tetragonal NiRhCo8 (space group P4/m) / PBEsol+SOC (remark: doubtful: it includes the strain energy of another functional's geometry) / energy relative to the composition-weighted average of RhCo4 and NiCo4 in their I4/m forms: 3.136 meV/atom